First-principles data

SiO2 (silica) in I41/amd was studied in DFT-PBEsol, where its enthalpy of formation equals -2.74 eV atom⁻¹. Experimentally, SiO2 (α-quartz, P3221) has a formation enthalpy of -910.7 kJ/mol, or -3.1463 eV/atom (298 K).
B2 IrAl in Pm-3m was studied in SevenNet-0 (machine-learned potential), where its bulk modulus equals 237 GPa.
Within DFT-HSE06, Cs2SiF6 (cesium fluorosilicate) in Fm-3m (+2% uniaxial strain along [111], other dimensions held) is found to have a computed smallest direct gap of 9.312 eV.
Within DFT-PBE, MgGeN2 (magnesium germanium nitride) in R3m (remark: without LO-TO splitting) is found to have an ω_max(Γ) of 794 cm^-1.
Within DFT-PBEsol, TaWC2 in P4/mmm (+0.75% biaxial strain in the (001) plane) is found to have a (001) out-of-plane strain of -0.236 %.
Within DFT-r2SCAN, Pb2LaNbO6 in Fm-3m is found to have a computed smallest direct gap of 1.972 eV.
Within PBEsol+SOC, a 2D form of SnScSbTe4 (remark: doubtful) is found to have an ionization potential of 5.48 eV.
Within DFT-r2SCAN, ZrC2O6 in C222 (at 1.5 GPa) is found to have a cell length a of 4.162 angstrom, a unit-cell parameter b of 9.428 angstrom, a unit cell dimension c of 5.583 angstrom, a mass per unit volume of 3.202 g/cm^3, an average nearest-neighbor distance ⟨d_NN⟩ of 1.430 angstrom and an average of the 4 shortest interatomic distances from the C site of 1.383 angstrom.
In2GaAlO6 in R3 (+0.8% biaxial strain in the (0001) plane) was studied in DFT-PBE, where its E(ε) − E(0) equals 1.519 meV/atom and its mean in-plane normal stress in the tension-positive convention equals 2.952 GPa.
Within PET-MAD-S 1.6 (machine-learned potential), TaNb5P6 in Cm is found to have a bulk modulus of 169 GPa.
Within DFT-r2SCAN, In2AlBN4 in Cm is found to have a conduction-band effective mass of 0.19 m₀.
Tl4AsF in R-3m was studied in SevenNet-0 (machine-learned potential), where its cell volume per atom equals 28.8 Å³/atom.